DFT results

Task: estimate the mBEEF result for Al3B4Sb5As2 [Imm2, no. 44].
Answer: ΔHf 0.2 eV atom⁻¹

Task: estimate the LDA result for Rb2BaSiSe4 [I-42m] (remark: doubtful: it includes the strain energy of another functional's geometry).
Answer: ΔHf -1.1 eV atom⁻¹

Q: What does PBEsol give for In5Al2As3Sb4 [R3m, no. 160]?
A: The ΔHf is -0.1 eV atom⁻¹.

Q: What does r²SCAN+D3(BJ) give for LiH3NI [P2_1, no. 4]?
A: The ΔHf is -0.8 eV atom⁻¹.

Q: What does PET-OMat-S (machine-learned potential) give for In6GaN7 [R3, no. 146]?
A: The ΔHf is 0.0 eV atom⁻¹.

Task: estimate the PBEsol result for Cs2YScO4 [P-3m1, no. 164].
Answer: ΔHf -2.7 eV atom⁻¹

Q: What does HSE06 give for NbMo2Se4Te2 [P3m1, no. 156] (remark: doubtful: it includes the strain energy of another functional's geometry)?
A: The ΔHf is -0.7 eV atom⁻¹.

Q: What does BEEF-vdW give for Pb4Hf3RuO12 [P4/mmm, no. 123] (remark: doubtful: it includes the strain energy of another functional's geometry)?
A: The ΔHf is -2.2 eV atom⁻¹.